Q: What does r2SCAN on HSE06 geometries give for Zr(i) in silicon (charge 0, spin 1, about C3v symmetry, nucleus: Si with 4 Si at 2.33 to 2.49 Å and 1 Zr at 2.82 Å, 2.82 Å from the atom with the most spin, mean of 3 alike) (remark: the ground state is unsure; not fully relaxed; the isotropic part lacks core polarization)?
A: The isotropic ²⁹Si hyperfine coupling a is 0.71 MHz and the axial ²⁹Si hyperfine coupling b (A∥ = a + 2b) is -2.34 MHz.